1. Si30C10O55H30 supercell representing OSG (SiCOH) with 1 terminal methyl per 3 Si, reaction Si-CH3 + HBr → Si-Br + CH4 of one molecule with one Si-CH3 bond, one representative 1.83 Å Si–C bond, first shell of attacked Si: 3 O + 1 C, of leaving C: 3 H + 1 Si at 110°, 111° and 111° from the bond, values for the reacted structure: r2SCAN+rVV10 (remark: the glass is a bond-switching model) distance between the attacked Si and the Br of the molecule 2.20 angstrom